Calculated properties

[PBEsol (partly with r2SCAN force constants) + T-matrix] AlN, Co_Al, net charge: -1, number of unpaired electrons: 3 (remark: not checked against measurements; the defect's scattering is probably a little low; a charged defect's resonance can depend on the cell's size; leaves out scattering by the defect's spin or reorientation): lowest frequency of resonant phonon scattering, identified from phase shifts, sharp or broad = 4.5 THz
[rev-vdW-DF2] atomic N adsorbed on Mo(110) precovered with 10.7 CO per nm², 1.12 nm² cell (remark: this method missed its lab check on clean surfaces): formation energy with NH3(g) and H2(g) as reference states = 0.00 eV, ΔΔE_ads vs. clean surface (positive = weaker binding) = 0.94 eV
[DFT (r2SCAN)] a regular Si-O bond near the interface of HfSiO4 on Si(001), 0.1 Å into the Si from interface 1, the upper (001) face of Si against HfSiO4, total charge 0, reaction: Si-O + HF → Si-F + H-O (remark: one path at one site in one model; the end is hardly a minimum; only H's modes are counted, with one too many at the saddle; not checked against measurements): ΔE_ZPE‡ (forward, H) = 0.041 eV, zero-point energy contribution to the forward reaction barrier for deuterium = 0.029 eV, ZPE(transition state) − ZPE(final state) for hydrogen = 0.002 eV, zero-point correction to the reverse barrier with deuterium = 0.002 eV, ΔZPE of reaction for H = 0.038 eV, ZPE correction to ΔE_rxn with D in place of H = 0.027 eV
[DFT (r2SCAN)] non-crystalline In–Ga–Zn oxide with [In]:[Ga]:[Zn] = 1:4:1, O atom (neighbours Ga at 1.87 Å (which has 4 O), Ga at 1.92 Å (4 O), In at 2.19 Å (5 O); 2.87 Å from the defect) at an O vacancy (charge +1; the missing O was bonded to 3 Ga; nearest metals Ga at 1.8 Å, Ga at 2.1 Å, Ga at 3.0 Å, Zn at 3.1 Å and Ga at 3.5 Å) (remark: not checked against measurements; a learned potential made the glass; this form is never the stable one in HSE06): ¹⁷O a_iso = -61.1 MHz, principal ¹⁷O HFCC (smallest in magnitude) = -54.2 MHz, principal value of A(¹⁷O) with the second-largest magnitude = -54.5 MHz, principal value of A(¹⁷O) with the largest magnitude = -74.5 MHz
[DFT (r2SCAN)] InP [#216], ordered alloy with silicon at a site fraction x = 1/8 on the phosphorus sublattice, electrically neutral F-43m cell of In8P7Si, tensile test along [111], fully relaxed apart from the imposed strain: transverse strain perpendicular to the loading direction and to [1-10] at 1% tensile strain = -0.3 %, transverse strain perpendicular to the loading direction and to [1-10] at 2.5% tensile strain = -0.7 %, transverse strain perpendicular to the loading direction and to [1-10] at 5% tensile strain = -1.3 %, transverse strain perpendicular to the loading direction and to [1-10] at 7.5% tensile strain = -1.8 %, transverse strain perpendicular to the loading direction and to [1-10] at 10% tensile strain = -2.2 %, transverse strain perpendicular to the loading direction and to [1-10] at 12.5% tensile strain = -2.4 %
[r2SCAN ΔSCF on r2SCAN+rVV10 geometries] La2O3(0001) (hexagonal, hydroxylated, 10.0 OH/nm²), O atom (bonded to H and C, and to La of the surface; donating an H bond to O) of intact adsorbed acetylacetone (enol), adsorbed at a surface density of 0.83 × 10¹⁴ per cm² (remark: not checked against measurements; one of several forms of this termination; the surface is metastable, as it has a lower form; at best metastable, as a reacted form is lower; a bond of the surface opens): initial-state part of the O 1s shift (relative to O bonded to H and C in gaseous Hacac) = -1.78 eV
[r2SCAN+rVV10] isolated Ag adatom at the B-type step (triangular microfacet) on Zn(0001) (remark: this method missed its lab check on metal adatoms): atomic adsorption energy at the ascending step edge, relative to the free atom (negative if bound) = -2.777 eV
[TASK on r2SCAN+rVV10 geometries] wurtzite Al0.67Sc0.33N(0001) thin-film capacitor with its top and bottom Mo(110) electrodes shorted together, 8 cation planes thick, ordered alloy with zigzag chains of the rarer cation, bcc Mo strained to fit the film, abrupt single-domain model, with Ru in place of the metal of the electrode's first plane at its top interface, at the top electrode (remark: the same calculation in r2SCAN+rVV10 missed its lab check; an electrode reconstructed; includes any change in the interface's bonding): electron barrier change ΔΦn upon polarization switching (away from the electrode minus toward it) = 0.32 eV
[LAK on r2SCAN geometries] non-crystalline In–Ga–Zn oxide with [In]:[Ga]:[Zn] = 3:1:1, Zn atom (bonded to 4 O; to 5 O without the defect; 2.59 Å from the defect) at an O vacancy (charge 0; the missing O was bonded to 2 In, 1 Ga and 1 Zn; nearest metals Ga at 1.4 Å, In at 2.0 Å, In at 2.2 Å, Zn at 2.6 Å and Ga at 3.2 Å) (remark: such values missed their lab check; a learned potential made the glass; it may ionize in a larger cell): electric quadrupole interaction constant C_Q(⁶⁷Zn) = -27.9 MHz
[DFT (r2SCAN)] OsSi [Pm-3m], free-standing 0.94 nm diameter [100] nanowire, 16 atoms per repeat, as Os8Si8 (remark: not checked against measurements; magnetic here, unlike the bulk, perhaps spuriously): per-atom excess energy E_exc vs. bulk (0 K) = 0.830 eV/atom, excess energy normalized by the nominal surface area at 0 K = 2.45 J/m^2
[r2SCAN+rVV10] 2×1-reconstructed Ge(001), otherwise H-terminated, reaction Ge2H6(g) → Ge2H5* + H* (dissociative adsorption; Ge2H5 goes to the Ge atom and H to the Sn atom) at the two atoms of one dimer (bare Ge and bare Sn), periodic surface cell, 2.56 nm²: bond distance of the new Ge-Ge bond in the product state = 2.43 angstrom, formed H-Sn bond length in the final state (FS) = 1.72 angstrom
[DFT-PBEsol] RuAl [#221], Si randomly substituted for Al, 11.8 defects per 100 lattice sites, i.e. 24% of the Al sublattice: d_min(Si–Si) = 2.97 angstrom, closest Si···Al contact = 2.90 angstrom, closest Si···Ru contact = 2.45 angstrom, d_min(Al–Al) = 2.88 angstrom, closest Al···Ru contact = 2.51 angstrom, d_min(Ru–Ru) = 2.79 angstrom
[RPBE//r2SCAN+rVV10] initially bare Ru(0001), after adsorbing 7.9 I per nm², removal of one surface atom as RuI(g), 0.76 nm² cell (remark: not checked against measurements; an upper bound): removal energy at the easiest site found, with any ligands taken from the surface = 4.37 eV
[RPBE//rev-vdW-DF2] reaction 3 Al(CH3CH(CH2)CH3)3(g) + 2 Ni(PF3)4(g) → Ni2Al3(s) + 9/2 CH3CH(CH3)CH3(g) + 9/2 CH3C(CH2)CH3(g) + 8 PF3(g) (remark: this method missed its lab check, putting depositions too far uphill): electronic energy of reaction = -1.83 eV, ΔrG at 200 °C, pi = 1 bar for every gas = -11.40 eV, ΔrG at 300 °C, pi = 1 bar for every gas = -13.23 eV, ΔrG at 400 °C, pi = 1 bar for every gas = -15.03 eV
[ωB97X-D3(BJ)] post-reaction adduct of Co(acetylacetonate)2 + SiH2I2 → Co(acetylacetonate)I + SiH2IOC(CH3)(CHC(CH3)(O)) in the gas phase, quartet; acac: acetylacetonate: length of the Co–O bond that is cleaved in the reaction = 3.35 angstrom, MBO(Co–O) for the bond broken during the reaction = 0.00, length of the Si–I bond that is cleaved in the reaction = 3.78 angstrom, MBO(Si–I) for the bond broken during the reaction = 0.06, r_Co–I (bond formed during the reaction) = 2.56 angstrom, Mayer bond order of the new Co–I bond made by the reaction = 0.78
[rev-vdW-DF2] CH3OH on MeCp-covered Rh(111) (MeCp coverage 1.9 nm⁻²), cell cross-section 1.57 nm^2 (remark: this method missed its lab check on clean surfaces): ΔE_ads (negative for stable adsorption) = -0.51 eV
[ωB97M-V/SMD//B3LYP-D4] second transition state of OH⁻-induced Si-Ge bond cleavage, with N(CH3)4⁺ present, in the SiGe cluster model Si(GeH3)2(OH)-GeH3 in aqueous solution, 3 further explicit waters, etchant at 1 mol/L, its parts already together, associative path; at this point: Si-Ge breaks (remark: the vibrations don't confirm a saddle): Si–Ge(leaving group) Wiberg bond index = 0.38, intrinsic atomic orbital (IAO) charge on the Si center = 0.99 e, IAO charge on the leaving Ge = -0.25 e
[DFT (r2SCAN)] cubic Y2O3 [Ia-3], Ge on Y's site next to interstitial H, charge +2, C1 symmetry, local vibrational mode: the highest of 3 found about its light atoms, mainly a stretch of O-H: fraction of the mode's kinetic energy localized on the defect's H atom = 0.94, modal KE fraction (O neighbour, 0.99 Å from defect H) = 0.06, tilt of the defect H atom's oscillation direction away from ⟨111⟩ = 12 deg
[detailed balance with unit sticking on rev-vdW-DF2] NH3 adsorbate on D0₂₃-type ZrAl3(110), Al termination (remark: this method missed its lab check on binding energies): log10 k_des (s⁻¹) at 200 °C = 6.1, log10 k_des (s⁻¹) at 300 °C = 7.6, log10 k_des (s⁻¹) at 400 °C = 8.6
[rev-vdW-DF2] CH2OH adsorbed on the Ir(211) surface with 1.6 preadsorbed EtCp ligands per nm², cell cross-section 1.82 nm^2 (remark: this method missed its lab check on clean surfaces; an adsorbed state may be short-lived; the clean surface's cell may differ in width): ΔΔE_ads vs. clean surface (positive = weaker binding) = 0.23 eV
[r2SCAN+rVV10 on r2SCAN geometries] Cu [#225], cleavage fracture on a (100) plane decorated with Sc_Cu substitutional defects, scandium sheet concentration 3.92/nm², equivalent to 1 in every 4 primitive planar cells, neutral supercell, split at an interlayer distance of 1.79 Å (remark: not checked against measurements): relaxed work of separation W_sep (both surfaces combined) = 3.61 J/m^2
[hybrid DFT (HSE06)] HfO2 [#29], O_i, M_tot = 1 μ_B at q = +1, M_tot = 0 μ_B at q = 0 (remark: one charge is never the lowest (negative U); the carrier changes its orbital on the way; from an extrapolated curve; such barriers missed their lab check, and real ones can be far lower): Eb,p (classical, CC diagram, q = 0 before capture) = 0.03 eV
[HSE06 on r2SCAN geometries] amorphous Ga-Zn oxide (Ga:Zn = 2:1), O atom (bonded to 1 Ga and 3 Zn; to 1 Ga and 2 Zn without the defect; 3.58 Å from the defect) at an O vacancy (charge +2; the missing O was bonded to 2 Ga and 1 Zn; nearest metals Ga at 2.3 Å, Zn at 2.3 Å, Ga at 2.4 Å, Ga at 3.1 Å and Ga at 3.4 Å) (remark: such values missed their lab check; a learned potential made the glass): ¹⁷O QCC (C_Q) = 3.64 MHz
[HSE06-D3(BJ)//r2SCAN+rVV10 with a CCSD(T) cluster correction] hydroxylated α-cristobalite SiO2(101) (4.9 OH/nm², single silanols), etch step (*CH2)Si(CH3)3 + HF(g) + NH3(g) → *CH3 + NH3(g) + SiF(CH3)3(g) (HF breaking the last Si-C back bond, with NH3 as the proton's relay), supercell cross-section 1.63 nm² (remark: not checked against measurements): total binding energy of the two coadsorbed reactants relative to the free molecules and surface (negative if bound) = -1.38 eV, reaction energy from separated reactants to separated products = -1.18 eV, E(adsorbed products) − E(separated reactants) = -2.15 eV, combined desorption energy of the two volatile products = 0.97 eV